Calculated properties

When an O atom (bonded to 4 In; 3.17 Å from the defect) at an O vacancy with one H 4.0 Å away (charge -1; as H on metal; the missing O was bonded to 4 In; the metals nearest to the vacant site are In at 1.7 Å, In at 1.9 Å, In at 2.0 Å, Zn at 3.7 Å and Ga at 3.8 Å) in amorphous In-Ga-Zn oxide (In:Ga:Zn = 4:1:1) is calculated with LAK on r²SCAN geometries (remark: such values missed their lab check; a learned potential made the glass; metals trap two of the electrons, and in HSE06 such forms are almost never as stable as charge +1), the quadrupole coupling C_Q of ¹⁷O is -2.09 MHz. We ran DD-PBE0 on HSE06 geometries on iridium incorporated on the gallium sublattice in wurtzite GaN in P6₃mc (charge state -1, total spin 3/2, approximate point group C3v) and found that its net spin on all the Ga atoms is 0.20 electrons, its net spin on all the Ir atoms is 1.97 electrons and its net spin on all the N atoms is 0.83 electrons. When beryllium diffusion via vacancies in Ti₂AlN in P6₃/mmc (substituting for Al, as a complex with a vacant Al site) is calculated with PBEsol on r²SCAN geometries (remark: not checked against measurements), the solute-vacancy binding energy (positive if they attract) is -0.04 eV. When a C atom (bonded to 2 C and Si, and to Mo of the surface) of intact adsorbed SiPh(OMe)3 on bare (110)-oriented molybdenum surface (areal coverage of 0.65 per square nanometer) is calculated with PBEsol ΔSCF on r²SCAN+rVV10 geometries (remark: not checked against measurements), the core-level C 1s binding-energy shift (relative to C bonded to 2 C and Si in gaseous SiPh(OMe)3, after adding the adsorbate-free surface's work function) is -0.88 eV. We ran optB88-vdW//rev-vdW-DF2 on the reaction Hf(N(CH3)2)Cp(NH)* → Hf(HN(CH3)2)CpN* on Hf/N-terminated HfN(100) (remark: the same calculation in rev-vdW-DF2 missed its lab check) and found that its activation barrier from the adsorbed reactant is 2.84 eV. When Pd on Ge's site in diamond-cubic Ge in Fd-3m (net spin 1 μB at charge +1 and 0 μB at charge 0) is calculated with HISS + one-dimensional multiphonon theory with HSE06 coupling (remark: the spin is unsure; such values missed their lab check badly, and real capture can be far faster), the direct multiphonon capture cross-section at 300 K (hole capture at charge 0) is 6.3e-14 cm². When a free-standing (-111) film of 6 cation layers cut from monoclinic (P21/c) Hf0.5Zr0.5O2 (Hf and Zr in alternate planes, with 2 H2O taken up on each face, doped with 1 Si for Hf per 44 Å² cell, dopants in the second cation layer at the face with the higher vacuum level before doping) is calculated with PBEsol on r²SCAN+rVV10 geometries (remark: not checked against measurements), the solution energy (taking up α-cristobalite and giving off monoclinic HfO2) is 1.633 eV per Si. We ran G0W0@ωB97X-D3(BJ)//ωB97X-D3(BJ) on gaseous TiCpF (name: (cyclopentadienyl)fluorotitanium) (remark: not checked against measurements) and found that its binding energy of occupied level 1 (counted from the highest, with levels of like energy grouped) is 6.6 eV, its binding energy of occupied level 2 (counted from the highest, with levels of like energy grouped) is 7.8 eV, its binding energy of occupied level 3 (counted from the highest, with levels of like energy grouped) is 9.5 eV, its binding energy of occupied level 4 (counted from the highest, with levels of like energy grouped) is 13.3 eV, its binding energy of occupied level 5 (counted from the highest, with levels of like energy grouped) is 13.6 eV and its binding energy of occupied level 6 (counted from the highest, with levels of like energy grouped) is 14.1 eV.